Calculations on B3 BeTe with G0W0 with the Wannier-Mott model (from r²SCAN) (remark: estimated for the indirect exciton, with the direct one at 5.02 eV, and with the binding by the Wannier-Mott model) yield a computed optical bandgap at the G0W0/BSE level of 3.21 eV. Experiment gives it a band gap of 2.8 eV.

With G0W0 with the Bethe-Salpeter equation (from r²SCAN), we obtain for CsRbMgGeTe4 in C2 (remark: estimated for the indirect exciton, with the direct one at 2.15 eV) a computed optical bandgap at the G0W0/BSE level of 1.99 eV.